Calculated properties

r2SCAN gives the neutral Ag vacancy in ordered AgBr0.75I0.25 [I-42m, No. 121] (32-site supercell) a mean radial shift ⟨Δr⟩ of the defect's first neighbours (negative if inward) of -0.113 Å and a largest host-atom relaxation distance of 0.299 Å.
r2SCAN predicts that a neutral Ba vacancy in BaPt2As2 [I4/mmm] (30-atom cell) has a mean radial shift ⟨Δr⟩ of the defect's first neighbours (negative if inward) of -0.065 Å and a largest host-atom relaxation distance of 0.246 Å.
r2SCAN gives the neutral S vacancy (site 1 of 4) in TlCr5S8 [C2/m, No. 12] (28-site supercell) (remark: not the ground state) a mean radial shift ⟨Δr⟩ of the defect's first neighbours (negative if inward) of 0.065 Å and a largest host-atom relaxation distance of 0.445 Å.
r2SCAN+D3(BJ) predicts that a neutral Se vacancy (site 5 of 9) in Hf4TaSSe9 [P1] (30-atom cell) has a mean radial shift ⟨Δr⟩ of the defect's first neighbours (negative if inward) of 0.325 Å and a largest host-atom relaxation distance of 0.453 Å.
r2SCAN gives the neutral Mg vacancy in Ca3MgAg2 [P4/mmm, No. 123] (24-site supercell) a mean radial shift ⟨Δr⟩ of the defect's first neighbours (negative if inward) of -0.003 Å and a largest host-atom relaxation distance of 0.043 Å.
r2SCAN gives a neutral Na-on-Sr antisite in Na2SrPbCl6 [R3] (40-atom cell) a mean radial shift ⟨Δr⟩ of the defect's first neighbours (negative if inward) of -0.029 Å and a largest host-atom relaxation distance of 0.200 Å.
r2SCAN predicts that the neutral La vacancy (next to 2 C, 1 N and 3 O) in La6CN2O3 [C2/m, No. 12] (36-site supercell) has a mean radial shift ⟨Δr⟩ of the defect's first neighbours (negative if inward) of 0.257 Å and a largest host-atom relaxation distance of 0.301 Å.
r2SCAN gives the neutral Zn vacancy (site 3 of 3) in Mg3Cd2Zn3O8 [Cm, No. 8] (32-site supercell) a mean radial shift ⟨Δr⟩ of the defect's first neighbours (negative if inward) of 0.228 Å and a largest host-atom relaxation distance of 0.337 Å.
r2SCAN+D3(BJ) gives the neutral Ta vacancy in HfTa2SnSe8 [P2/m, No. 10] (36-site supercell) a mean radial shift ⟨Δr⟩ of the defect's first neighbours (negative if inward) of 0.137 Å and a largest host-atom relaxation distance of 0.495 Å.
HSE06 gives the neutral Se vacancy (next to 1 Cd and 3 Mg) in Mg2Cd2Se3Te [Cm, No. 8] (32-site supercell) a mean radial shift ⟨Δr⟩ of the defect's first neighbours (negative if inward) of -0.150 Å and a largest host-atom relaxation distance of 0.931 Å.
r2SCAN gives a neutral Cu-on-In antisite in TiCu9In2 [C2/m] (36-atom cell) a mean radial shift ⟨Δr⟩ of the defect's first neighbours (negative if inward) of -0.076 Å and a largest host-atom relaxation distance of 0.478 Å.
r2SCAN predicts that a neutral Sr vacancy in Sr2CaPt4Ga3 [P-4m2] (30-atom cell) has a mean radial shift ⟨Δr⟩ of the defect's first neighbours (negative if inward) of 0.040 Å and a largest host-atom relaxation distance of 0.777 Å.
r2SCAN gives the neutral Se vacancy in Pd7AgSe2 [I4/mmm, No. 139] (30-site supercell) a mean radial shift ⟨Δr⟩ of the defect's first neighbours (negative if inward) of -0.116 Å and a largest host-atom relaxation distance of 0.134 Å.
HSE06 predicts that the neutral Zn vacancy in Zn2In3AlO8 [R-3m, No. 166] (28-site supercell) has a mean radial shift ⟨Δr⟩ of the defect's first neighbours (negative if inward) of 0.167 Å and a largest host-atom relaxation distance of 0.205 Å.
r2SCAN gives neutral Mg on the Ga site in MgPdGa [P-6m2, No. 187] (36-site supercell) a mean radial shift ⟨Δr⟩ of the defect's first neighbours (negative if inward) of 0.072 Å and a largest host-atom relaxation distance of 0.072 Å.
r2SCAN predicts that the neutral Pd vacancy in HfPdSn [P63mc, No. 186] (36-site supercell) has a mean radial shift ⟨Δr⟩ of the defect's first neighbours (negative if inward) of -0.112 Å and a largest host-atom relaxation distance of 0.175 Å.
r2SCAN gives neutral Cl on the Ni site in Fr2NiCl6 [Fm-3m, No. 225] (36-site supercell) a mean radial shift ⟨Δr⟩ of the defect's first neighbours (negative if inward) of 0.210 Å and a largest host-atom relaxation distance of 0.210 Å.
r2SCAN predicts that the neutral Rb vacancy (site 1 of 2) in Rb2Mo3As3 [P-6m2, No. 187] (32-site supercell) has a mean radial shift ⟨Δr⟩ of the defect's first neighbours (negative if inward) of 0.018 Å and a largest host-atom relaxation distance of 0.121 Å.
r2SCAN predicts that neutral Cr on the Ru site in Cr2Ru [Fd-3m, No. 227] (24-site supercell) has a mean radial shift ⟨Δr⟩ of the defect's first neighbours (negative if inward) of -0.006 Å and a largest host-atom relaxation distance of 0.014 Å.
r2SCAN predicts that the neutral Ca vacancy (10-fold site) in anti-K2NiF4-type Ca4Bi2O (35-site supercell) (remark: doubtful: a label or description may not fit the structure that was computed) has a mean radial shift ⟨Δr⟩ of the defect's first neighbours (negative if inward) of 0.352 Å.
r2SCAN gives the neutral Te vacancy (site 5 of 6) in MgHg2Zn3Te6 [P3m1, No. 156] (48-site supercell) a mean radial shift ⟨Δr⟩ of the defect's first neighbours (negative if inward) of -0.402 Å and a largest host-atom relaxation distance of 0.754 Å.
r2SCAN gives a neutral In-on-Ni antisite (site 3 of 3) in Ni5Zn4In [P4/mmm] (40-atom cell) a mean radial shift ⟨Δr⟩ of the defect's first neighbours (negative if inward) of 0.104 Å and a largest host-atom relaxation distance of 0.261 Å.
r2SCAN predicts that the neutral In vacancy in BaIn4Ga3 [P4/mmm, No. 123] (32-site supercell) has a mean radial shift ⟨Δr⟩ of the defect's first neighbours (negative if inward) of -0.092 Å and a largest host-atom relaxation distance of 0.157 Å.
r2SCAN predicts that neutral Ni on the Sc site (13-fold site) in Sc6NiGa2 [P-62m, No. 189] (27-site supercell) has a mean radial shift ⟨Δr⟩ of the defect's first neighbours (negative if inward) of -0.073 Å and a largest host-atom relaxation distance of 0.158 Å.
r2SCAN predicts that the neutral Ag vacancy in YAg4Al8 [C2/m, No. 12] (26-site supercell) (remark: doubtful: the result may have an error that comes from the set-up or the analysis) has a mean radial shift ⟨Δr⟩ of the defect's first neighbours (negative if inward) of -0.101 Å.
HSE06 predicts that neutral Al on the Ge site in GeAl2O4 [Ama2, No. 40] (42-site supercell) has a mean radial shift ⟨Δr⟩ of the defect's first neighbours (negative if inward) of 0.010 Å and a largest host-atom relaxation distance of 0.038 Å.
HSE06 predicts that neutral Rb on the Cs site in CsRbHgTe [F-43m, No. 216] (32-site supercell) has a mean radial shift ⟨Δr⟩ of the defect's first neighbours (negative if inward) of -0.084 Å and a largest host-atom relaxation distance of 0.097 Å.
PBEsol gives the neutral Gd vacancy in KGdTe2 [R-3m, No. 166] (28-site supercell) a mean radial shift ⟨Δr⟩ of the defect's first neighbours (negative if inward) of 0.004 Å and a largest host-atom relaxation distance of 0.076 Å.
r2SCAN gives the neutral Al vacancy (8-fold site) in Ru2CuAl3 [P4/nmm, No. 129] (24-site supercell) a mean radial shift ⟨Δr⟩ of the defect's first neighbours (negative if inward) of -0.074 Å and a largest host-atom relaxation distance of 0.080 Å.
r2SCAN predicts that the neutral S vacancy (site 2 of 4) in LiMoS2 [P-1, No. 2] (32-site supercell) has a mean radial shift ⟨Δr⟩ of the defect's first neighbours (negative if inward) of -0.001 Å and a largest host-atom relaxation distance of 0.101 Å.
HSE06 gives a neutral S-on-Te antisite in Pb4S2SeTe [C2] (32-atom cell) a mean radial shift ⟨Δr⟩ of the defect's first neighbours (negative if inward) of -0.145 Å and a largest host-atom relaxation distance of 0.197 Å.
r2SCAN gives a neutral Sb-on-As antisite (site 3 of 3) in Ga7P3As3Sb [Cm] (42-atom cell) a mean radial shift ⟨Δr⟩ of the defect's first neighbours (negative if inward) of 0.128 Å and a largest host-atom relaxation distance of 0.129 Å.